Simulation summary

As measured, O2 Sr1 (I4/mmm) has a formation enthalpy of -153.6 kcal/mol (298 K). According to the RPA on formation and cohesion (on r2SCAN's orbitals), O2 Sr1 (Immm) has a RPA atomization energy per atom of 4.30 eV per atom and a compound formation energy from RPA total energies of -2.16 eV per atom.

At the the RPA on formation and cohesion (on r2SCAN's orbitals) level, B1 Ir1 (P-6m2) shows a RPA atomization energy per atom of 6.57 eV per atom and a compound formation energy from RPA total energies of -0.146 eV per atom.

At the the RPA on formation and cohesion (on r2SCAN's orbitals) level, alpha-ZrSi (Pnma) shows a RPA atomization energy per atom of 6.13 eV per atom.

At the the RPA on formation and cohesion (on r2SCAN's orbitals) level, Sb1 Se2 (C2/m) shows a RPA atomization energy per atom of 2.72 eV per atom and a compound formation energy from RPA total energies of -0.23 eV per atom.

At the the RPA on formation and cohesion (on r2SCAN's orbitals) level, Br1 I1 N2 Sr4 (R-3m) shows a RPA atomization energy per atom of 3.65 eV per atom and a compound formation energy from RPA total energies of -1.40 eV per atom.

At the the RPA on formation and cohesion (on r2SCAN's orbitals) level, Ca2 Cu1 Ge2 (C2/m) shows a RPA atomization energy per atom of 3.36 eV per atom and a compound formation energy from RPA total energies of -0.536 eV per atom.

At the the RPA on formation and cohesion (on r2SCAN's orbitals) level, WAlB MAB phase shows a RPA atomization energy per atom of 6.05 eV per atom and a compound formation energy from RPA total energies of -0.31 eV per atom.

At the the RPA on formation and cohesion (on r2SCAN's orbitals) level, Ca2 Ni6 P5 (I4/mmm) shows a RPA atomization energy per atom of 4.19 eV per atom and a compound formation energy from RPA total energies of -0.703 eV per atom.

At the the RPA on formation and cohesion (on r2SCAN's orbitals) level, C1 Hf2 Zn1 (Cmcm) shows a RPA atomization energy per atom of 5.86 eV per atom and a compound formation energy from RPA total energies of -0.634 eV per atom.

According to the RPA on formation and cohesion (on r2SCAN's orbitals), CsCl-type FeRh has a RPA atomization energy per atom of 5.17 eV per atom and a compound formation energy from RPA total energies of -0.24 eV per atom.

At the the RPA on formation and cohesion (on r2SCAN's orbitals) level, ordered CaTe0.2S0.8 (I4/mmm) shows a RPA atomization energy per atom of 4.37 eV per atom and a compound formation energy from RPA total energies of -2.27 eV per atom.

At the the RPA on formation and cohesion (on r2SCAN's orbitals) level, Hg1 Pd5 Se1 (P4/mmm) shows a RPA atomization energy per atom of 3.20 eV per atom and a compound formation energy from RPA total energies of -0.25 eV per atom.

According to the RPA on formation and cohesion (on r2SCAN's orbitals), Ca1 Cl3 H4 N1 (Pmc21) has a RPA atomization energy per atom of 3.43 eV per atom and a compound formation energy from RPA total energies of -1.31 eV per atom.

At the the RPA on formation and cohesion (on r2SCAN's orbitals) level, Al1 As1 O4 (I-4) shows a RPA atomization energy per atom of 4.92 eV per atom.

At the the RPA on formation and cohesion (on r2SCAN's orbitals) level, Na1 Sb1 Te2 (R-3m) shows a RPA atomization energy per atom of 2.57 eV per atom and a compound formation energy from RPA total energies of -0.52 eV per atom.

At the the RPA on formation and cohesion (on r2SCAN's orbitals) level, Al1 I1 Te1 (P21/c) shows a RPA atomization energy per atom of 2.95 eV per atom and a compound formation energy from RPA total energies of -0.74 eV per atom.